Calculated properties

| Compound | Space group | Method | Shear modulus [GPa] | Young's modulus [GPa] | experimental value |
|---|---|---|---|---|---|
| Fe2TaSi | Fm-3m | r²SCAN | 116 | 295 | - |
| gamma-Ca2SiO4 | Pnma | r²SCAN | 53 | 135 | Ca2SiO4 (phase not stated): Young's modulus = 140 GPa |
| Cu3Au3Nb2Se8 | No. 160 | r²SCAN | 20 | 49 | - |
| YCoSn | No. 62 | r²SCAN | 51 | 125 | - |
| NbIr2B2 | No. 12 | r²SCAN | 77 | 208 | - |
| Hf3C2N | No. 12 | r²SCAN | 205 | 487 | - |
| LiFeInWO6 | No. 1 | r2SCAN+U | 69 | 180 | - |
| CaBi2O6 | No. 162 | r2SCAN+rVV10 | 45 | 117 | - |